formula  symmetry  method  result
ScAl₂N₃  Imm2  DFT (r2SCAN)  density 3.345 g/cm^3; mean nearest-neighbor separation 1.924 Å; lattice constant a 3.190 Å; length of lattice vector b 9.691 Å; cell parameter along the c axis 4.526 Å; mean distance between the aluminum site and the 4 closest atoms 1.908 Å
LiCaAs  P6̄m2  DFT (r2SCAN)  density 3.139 g/cm^3; mean nearest-neighbor separation 2.709 Å; lattice constant a 4.264 Å; cell parameter along the c axis 4.095 Å; mean distance between the calcium site and the 12 closest atoms 3.202 Å
LiHf₂Ti  P4/mmm  DFT (r2SCAN)  density 8.611 g/cm^3; mean nearest-neighbor separation 2.977 Å; lattice constant a 3.075 Å; mean distance between the lithium site and the 12 closest atoms 3.093 Å
ScRu₂RhB₂  Cmmm  DFT (r2SCAN)  density 8.198 g/cm^3; mean nearest-neighbor separation 2.284 Å; lattice constant a 5.498 Å; length of lattice vector b 9.247 Å; cell parameter along the c axis 2.961 Å; mean distance between the scandium site and the 20 closest atoms 3.087 Å